DFT results

## Ba₆PdAg₅ in Cmmm, (100) facet, film thickness 8.4 Å
PBEsol results
surface energy: 0.48 J/m2

## PdNiGe in P-62m, (10-10) facet, film thickness 5.4 Å
r2SCAN results
surface energy: 1.61 J/m2

## Hf₂Au₃ in I4/mmm, (110) facet, film thickness 7.3 Å
HISS results
remark: doubtful: it includes the strain energy of another functional's geometry
surface energy: 1.51 J/m2

## cesium strontium bromide (CsSrBr₃) in R3c, (11-20) facet, film thickness 16.7 Å
SCAN+rVV10 results
remark: doubtful: it includes the strain energy of another functional's geometry
surface energy: 0.28 J/m2

## Mg₃ZnAl₃ in P6₃/m, (0001) facet, film thickness 11.7 Å
HSE06 results
remark: doubtful: it includes the strain energy of another functional's geometry
surface energy: 0.69 J/m2

## BiGaO₃ in Pnma, (001) facet, film thickness 10.8 Å
N12-SX results
remark: doubtful: it includes the strain energy of another functional's geometry
surface energy: 0.25 J/m2

## Pb₂HgS₃ in C2/m, (100) facet, film thickness 18.0 Å
PBEsol results
surface energy: 0.39 J/m2

## Sc6SbSe5 in C2/m, (010) surface, 11.6 Å film
HSE06 results
remark: doubtful: it includes the strain energy of another functional's geometry
surface energy: 0.79 J/m2